First-principles data

With DFT (PBE), we obtain for the As1 Ga3 P1 Sb1(11-20) surface (space group P3m1) (film 8.1 angstroms in thickness) a calculated electronic band gap of 0.92 eV.
With DFT (PBEsol), we obtain for the Cs2 Ni1 O2(110) surface (space group I4/mmm) (film 6.2 angstroms in thickness) a largest on-site spin moment of 1.193 μ_B.
With optB88-vdW, we obtain for Mo2 S5 Se1 Ta1 (space group Cm) (remark: doubtful: it includes the strain energy of another functional's geometry) a ΔE_f of -1.05 eV per atom.
Calculations on Cd_{Li} in α-lithium aluminum oxide (space group R-3m) (on 1 of 16 sublattice sites) with r²SCAN+rVV10 yield a calculated widest gap in the density of states around E_F of 5.403 eV and a calculated occupied-unoccupied gap of 0.303 eV.
With optB86b-vdW, we obtain for an isolated sheet of Bi1 In1 Se2 Te1 (space group R3m) (layer count 1) a CBM depth below vacuum of 5.01 eV.
Calculations on the MnP-type nickel monosilicide(001) surface (film 8.2 angstroms in thickness) with DFT-LDA yield a work function φ of 4.64 eV. When NiSi (Pnma) is measured, the work function is 4.82 eV.
With DFT-LDA, we obtain for Al5 As1 Ga1 P5 (space group Pmm2) (remark: doubtful: it includes the strain energy of another functional's geometry) a ΔE_f of -0.54 eV per atom.
Calculations on Co_{Os} in hcp osmium (on 1 of 36 sublattice sites) with r2SCAN meta-GGA yield a substitutional energy of 0.68 eV.
Calculations on neutral V_{N} in willemite-II silicon nitride (in the nitrogen-rich limit, using a cell of 28 atoms) with SevenNet-0 (machine-learned potential) yield a formation energy of 5.14 eV.
With DFT (PBEsol), we obtain for the (001) surface of K (space group Im-3m) (7.8 Å film) a geometric slab thickness excluding atomic radii of 5.348 Å.
With PET-OMat-S (machine-learned potential), we obtain for W3Mo2 (space group Fmmm) a mean atomic volume of 16.0 Å³ per atom.
With DFT (PBE), we obtain for the tetragonal platinum(II) sulfide(101) surface (film 15.3 angstroms in thickness) an ionization potential (IP) of 5.45 eV.
Calculations on Zn4SeS3 (space group P-43m) with DFT-LDA yield a mean atomic volume of 19.4 Å³ per atom.
Calculations on Ga substituting for Zn (site 3 of 3) in Hg3Zn3S5Se (space group P3m1) (1 in 9) with DFT (PBEsol) yield a calculated occupied-unoccupied gap of 0.000 eV.
Calculations on Ge1 Mo1 (space group P6/mmm) with DFT (PBE) yield an a-axis length of 5.406 Å, a cell length c of 4.335 Å, a density ρ of 7.654 g/cm³, a mean NN distance of 2.676 Å and a minimum interatomic distance of 2.671 Å.
With DFT (PBE), we obtain for the (010) surface of La2OS2 (space group Pnma) (4.1 Å film) a mean NN distance of 2.488 Å, a geometric slab thickness excluding atomic radii of 3.343 Å and a minimum interatomic distance of 2.272 Å.
With DFT (PBEsol), we obtain for Cu1 Ni1 (space group P-6m2) a ΔE_f of 0.02 eV per atom.
Calculations on the Al1 N2 O1 Ta1(010) surface (space group Cc) (film 12.2 angstroms in thickness) with vdW-DF-cx yield an ionization potential (IP) of 4.99 eV.
Calculations on the (100) surface of silicon carbide (SiC) (space group C2/m) (film 10.0 angstroms in thickness) with HSE06 hybrid DFT yield a CBM depth below vacuum of 3.09 eV. Experiment gives SiC (4H, P63mc) an electron affinity of 3.1 eV.
Calculations on the Al2 Sc1 Ta1(100) surface (space group Pmn21) (film 5.7 angstroms in thickness) with BLYP yield an electronic DOS in a window of about ±0.2 eV centered on the Fermi energy of 0.922 states/eV per atom.
Calculations on neutral Cu_{i} in wurtzite gallium nitride (space group P63mc) (in the gallium-rich limit, using a cell of 36 atoms) with DFT-LDA (remark: doubtful: it includes the strain energy of another functional's geometry) yield a formation energy of 5.65 eV.
Calculations on Pb1 S2 Ta1 (space group P63/mmc) with DFT (PBEsol) (remark: doubtful) yield an electronic DOS in a window of about ±0.4 eV centered on the Fermi energy of 0.340 states/eV per atom.
With r²SCAN0, we obtain for Sb_{Te} (site 2 of 2) in ordered PbSe0.25Te0.75 (space group P4/mmm) (doped with 8.33% antimony) (remark: doubtful) a total magnetic moment per cell of 0.249 μ_B and a largest on-site spin moment of 0.066 μ_B.
Calculations on the (10-11) surface of Sn4P3 (space group R-3m) (3.5 Å film) with DFT (PBE) yield a mean NN distance of 2.675 Å, a geometric slab thickness excluding atomic radii of 2.829 Å and a minimum interatomic distance of 2.643 Å.